At the MVS level, the (010) facet of K2PbSSe (P21/m) (slab thickness = 8.6 Å) shows a theoretical energy band gap of 2.63 eV.
According to HISS, the (10-10) facet of Y3NiIn2Ga3 (P-62m) (slab thickness = 6.1 Å) has a theoretical energy band gap of 0.00 eV.
At the WC level, the (100) facet of Nb7Ru (I4/mmm) (slab thickness = 11.4 Å) (remark: doubtful) shows a density of electronic states g(E) within roughly 0.2 eV on either side of the Fermi level of 0.884 states/eV per atom.
According to DFT-PBEsol, the (110) surface of RuPdAs (F-43m) (10.1 Å film) has a work function Φ of 4.74 eV.
At the PET-OMat-S (machine-learned potential) level, V2CuAu3 (Pm) shows an atomic volume of 15.5 Å^3/atom.
According to HSE03, a neutral Cu-on-S antisite defect (Cu_S) (next to 3 Cr and 1 Cu) in A-site-ordered spinel CuGaCr4S8 (28-atom simulation cell) (remark: not the ground state; doubtful: the moment doesn't fit the electron count, so bands are partly filled on this k-mesh) has a theoretical largest energy gap near the Fermi level of 0.784 eV, a theoretical gap between the highest occupied and lowest unoccupied levels of 0.000 eV, a net μ_spin per cell of 24.5 μ_B and a highest spin moment of any atom of 3.258 μ_B.
At the r2SCAN+rVV10 level, the (11-20) facet of β-strontium carbodiimide (slab thickness = 5.9 Å) shows a γ_surf of 0.77 J/m2.
According to LDA (VWN), MnPd3Pt2 (C2) (remark: not the ground state) has a magnetization M of 0.75 Bohr magnetons per atom.
At the DFT-PBEsol level, a neutral H interstitial in beta-Hg (I4/mmm) (32-atom cell, from the pure elements) shows a formation energy of 0.72 eV.
At the DFT-HSE06 level, L21 ScCu2Ga shows a theoretical energy band gap of 0.00 eV.
At the optB88-vdW level, a neutral Ba vacancy (V_Ba) in Ba2AuAg3Sn4 (P-4m2) (30-atom cell, μ_i = μ_i(pure element)) (remark: doubtful: it includes the strain energy of another functional's geometry) shows a formation energy of 3.65 eV.
According to DFT-r2SCAN, P on the S site (P_S) in Zn3STe2 (P63mc) (1/8 substitution) has a cell parameter a of 4.136 Å, a length of lattice vector c of 20.61 Å, a ⟨d⟩ from the doped site to its 4 NNs of 2.336 Å and a lattice volume change on a per-atom basis of -0.260 %.
According to DFT-PBEsol, Ta4VGe3 (I4/mcm) has an atomic volume of 15.6 Å^3/atom.
At the DFT-PBEsol level, the (100) facet of Sr2CaAu2 (P4/mbm) (slab thickness = 12.1 Å) shows a density of electronic states g(E) within roughly 0.2 eV on either side of the Fermi level of 0.622 states/eV per atom.
According to DFT-PBEsol, SrPtAgGa2 (P4/nmm) has an E_f of -0.62 eV per atom.
According to DFT (LDA), the (010) facet of Hf4CN (Cmmm) (slab thickness = 3.8 Å) has a work function Φ of 3.39 eV.
According to HISS, the (001) facet of LaAl3O6 (C2/c) (slab thickness = 8.2 Å) has a theoretical energy band gap of 5.55 eV.
At the DFT-HSE06 level, Sb on the Sn site (Sb_Sn) (site 1 of 2) in HfSn2Pt2S10 (P3m1) (1/6 substitution) shows a theoretical gap between the highest occupied and lowest unoccupied levels of 0.000 eV.
According to DFT-PBEsol, O on the N site (O_N) (3-fold site) in NaHf2N3 (P-3m1) (3.7% O doping) has a theoretical largest energy gap near the Fermi level of 1.760 eV and a theoretical gap between the highest occupied and lowest unoccupied levels of 0.000 eV.
According to DFT-PBEsol, the (010) surface of Sr2PdCuAs4 (Amm2) (11.0 Å film) has a γ_surf of 0.90 J/m2.
At the DFT-PBEsol level, the (010) facet of Ag6ZnGa5 (C2/m) (slab thickness = 4.4 Å) shows a work function Φ of 4.53 eV.
According to DFT (LDA), a neutral Zr vacancy (next to 1 Hf, 12 Zn and 3 Zr) in HfZr3Zn8 (P3m1) (36-atom cell, from the pure elements) (remark: doubtful: it includes the strain energy of another functional's geometry) has a formation energy of 2.07 eV.
According to PET-OMat-S (machine-learned potential), Nb2MoSiGe (Pmc21) has a VRH shear modulus G of 96.59 GPa, a modulus of elasticity (Hill average) of 247.5 GPa, a frequency of the highest optical mode at Γ in the computed cell of 405.7 cm^-1, a ΔE_mix vs. P4/mbm Nb2MoSi2 and P4/mbm Nb2MoGe2 of 2.057 meV/atom, a Voigt-Reuss-Hill Poisson ratio ν_VRH of 0.281 and a v_L (polycrystal) of 6.329 km/s.
At the DFT (LDA) level, BiSbIn6S12 (Pm) (remark: doubtful: it includes the strain energy of another functional's geometry) shows a ΔE_mix vs. P21/m BiIn3S6 and P21/m SbIn3S6 of -0.453 meV/atom.